* Si (001) (2×1 phase, H-capped elsewhere), band of the Si-Cl stretch of Cl bonded to Si (mixed with the motion of the slab's own bonds; one mode per cell) at the reacting site before the step Cl* + H* → HCl(g) (with one atom from each of two neighbouring top atoms that aren't dimerised (SiH-Cl and SiH-H); each site atom also has an outer H), A_cell = 2.4 nm²: DFT-PBEsol (remark: not checked against measurements) infrared intensity (per cell, field normal to the surface) 21 km/mol